Computed values

## Mo_2 adsorbed on Si(100)-(2×1) with every dimer terminated as OH–Si–Si–H and all OH ends on the same side of the row, energetically lowest form found, including reactive binding to the surface
HSE06+D3(BJ)//r2SCAN+rVV10 results
remark: the same calculation in r2SCAN+rVV10 missed its lab check; an atom lies within the surface; includes the cost of raising sunken adatoms to the surface; it reacts with the surface, and a lower structure may well be missing
energy gain per atom on clustering of isolated adatoms (positive if clustering is favorable): 0.53 eV